{"formula": "NbMoCN", "sg": "R3m", "case": "lattice parameters set to NbZrCN values", "xc": "GGA-PBEsol", "near-Fermi-level density of states (DOS, window half-width ≈ 0.2 eV) [states/eV per atom]": 0.429, "Fermi velocity averaged over the Fermi surface [10⁵ m/s]": 4.766}
{"formula": "InTi5", "sg": "P-6m2", "case": "under 10 GPa pressure", "xc": "r²SCAN", "remark": "without LO-TO splitting", "highest phonon wavenumber at q = 0 (without LO–TO splitting) [cm-1]": 294}
{"formula": "Fr2NaGaF6", "sg": "Fm-3m", "case": "lattice parameters set to Fr2NaInF6 values", "xc": "RS-DDH+SOC", "calculated band gap [eV]": 9.40}
{"formula": "Ru3Pt2Ni", "sg": "P4/mmm", "case": "+0.75% biaxial strain in the (100) plane", "xc": "r²SCAN", "near-Fermi-level density of states (DOS, window half-width ≈ 0.2 eV) [states/eV per atom]": 1.216, "energy relative to the unstrained structure [meV/atom]": 2.416, "avg. in-plane stress (+ = tension) [GPa]": 3.703}
{"formula": "In2Al3N4As", "sg": "R3m", "xc": "BLYP", "near-Fermi-level density of states (DOS, window half-width ≈ 0.2 eV) [states/eV per atom]": 0.176}
{"formula": "ReMo2Mn", "sg": "F-43m", "xc": "MS2", "remark": "not the ground state", "magnetization M [μB per atom]": 0.55}
{"formula": "AgCuCo2O4", "sg": "P-6m2", "xc": "PET-OMat-S (machine-learned potential)", "mean atomic volume [Å³ per atom]": 10.6}
{"formula": "NiAu2In", "sg": "P4/mmm", "xc": "GGA-PBEsol", "near-Fermi-level density of states (DOS, window half-width ≈ 0.2 eV) [states/eV per atom]": 0.569, "Fermi velocity averaged over the Fermi surface [10⁵ m/s]": 5.829}
{"formula": "SrZnGa4", "sg": "P6/mmm", "xc": "r²SCAN", "mass per unit volume [g/cc]": 5.803, "mean nearest-neighbour (NN) spacing [Å]": 2.785, "cell parameter a [Å]": 4.504, "unit-cell parameter c [Å]": 7.035, "average distance from the Zn site to its 12 nearest neighbors [Å]": 2.940}
{"formula": "Cd3Zn2SSe4", "sg": "R3m", "xc": "GGA-PBEsol", "remark": "doubtful", "static dielectric constant ε0": 11.0}
{"formula": "Ta2Co", "sg": "I4/mcm", "xc": "GGA-PBEsol", "remark": "without LO-TO splitting", "highest phonon wavenumber at q = 0 (without LO–TO splitting) [cm-1]": 333}
{"formula": "In3GaSeS3", "sg": "Pm", "xc": "LDA", "remark": "doubtful: it includes the strain energy of another functional's geometry", "formation energy per atom [eV per atom]": -0.54}
{"formula": "Ir2MgAl", "sg": "P4/mmm", "xc": "PET-OMat-S (machine-learned potential)", "elastic modulus C44 [GPa]": 109.0, "Poisson's ratio (Hill)": 0.257, "longitudinal wave velocity of the polycrystalline aggregate [km s⁻¹]": 4.951, "transverse sound velocity vt of the polycrystalline aggregate [km s⁻¹]": 2.830, "ΘD (elastic) [K]": 384.9}
{"formula": "MgTaRuIr", "sg": "F-43m", "xc": "LDA", "formation energy per atom [eV per atom]": -0.53}
{"formula": "W2PtAg", "sg": "Amm2", "xc": "GGA-PBEsol", "bulk elastic modulus [GPa]": 256}
{"formula": "FeGa2S4 (iron thiogallate)", "sg": "P-42m", "xc": "SCAN+rVV10", "remark": "not the ground state", "formation energy per atom [eV per atom]": -0.77}